Mg3ZnO4 [Pm-3m], at 300 K / r²SCAN / cubic forces at classical thermal displacements percent of harmonic: 13 / four phonon percent of heat carrying phonons scattering: 10 / tunnelling percent of conductivity: 3
Rb3FeF6 [Fm-3m, cubic] / r2SCAN+U (remark: has imaginary modes) / most imaginary phonon frequency: -81 cm-1 / highest phonon frequency: 543 cm-1